compound; symmetry; system; experiment; functional; computed band gap [eV]
AlGa₃S₄I₄; Cm, #8; -; -; HSE06+D3; 2.17
In₃AlP₂Sb₂; P3m1, #156; in the unit cell of In₃AlAs₂Sb₂; -; PBEsol; 0.00
CaCo₂As₂; I4/mmm, #139; in the unit cell of YCo₂As₂; -; HSE06; 0.00
Ba3Mg2Cu2As4; P-3m1; +2% uniaxial strain along [11-20]; -; r²SCAN; 0.47
Ga₂Se₃; P6₁, #169; (10-10) plane strained biaxially by +1%, remaining dimensions unchanged; unstrained Ga2Se3 (phase not stated): band gap 2.0 eV; HSE06; 1.91
Be2HgZnTeSe3; Cm; -; -; HSE06; 1.48
Cu₂GaAlSe₄; Aem2, #39; biaxially strained by +1.2% in the (001) plane; unstrained CuAl0.5Ga0.5Se2 (alloy): band gap 2.21 eV (single crystal, 10 K, from A exciton series, wavelength-modulated reflectivity); LC-ωPBE; 5.48
HfNbPtS₆; P3m1, #156; -; -; PBEsol+DMFT; 0.00
Ag₃Al₅; Cm, #8; biaxially strained by +2% in the (001) plane; -; HSE06; 0.00
FePdSe₄; P2₁/c, #14; -; -; HSE06; 0.00
EuNi4Sb2; R-3m; -; -; HSE12s; 0.00
cubic SrNbO₃; -; -; -; WC; 0.00
Ga3In3P2Sb4; Cm; -; -; r²SCAN; 0.00
CoPd7; Fm-3m; on the lattice of CoFe7; -; r²SCAN+rVV10; 0.00
In₂AlAs₂Sb; P-3m1, #164; in the unit cell of In₂AlP₂Sb; -; HSE06; 0.00
PbSnTe₂; C2/m, #12; -; -; HSE06; 0.73
TaWCo6; I4mm; -; -; HSE06; 0.00
KO; Cmce; -; -; B1WC; 3.85
ordered ZrSe₁.₆Te₀.₄; P3m1, #156; biaxially strained by -3% in the (0001) plane; -; r²SCAN+rVV10; 0.00
NaCoCl3; Cmc21; -; -; HSE06+D3(BJ); 4.20
PbH₄; C2/c, #15; at 1 GPa; -; rMS-RPBEl; 4.53
Ba₆Ni₅O₁₅; R32, #155; at 9 GPa; -; HSE06; 2.39
InGaAl4Sb4P2; Cm; on the lattice of InGaAl4Sb4As2; -; revM11; 5.31
MoO₃; Cmcm, #63; ε_[100] = -1%, uniaxial; unstrained MoO3 (Pnma): optical gap 3.1 eV (commercial sample, approximate, optical absorption edge); r²SCAN; 0.32